{"formula": "ZrTaSi2Te2", "sg": "Imma", "xc": "HSEsol", "remark": "doubtful: it includes the strain energy of another functional's geometry", "mixing energy relative to TaSiTe and ZrSiTe in the P4/nmm structure [meV atom⁻¹]": 8.463}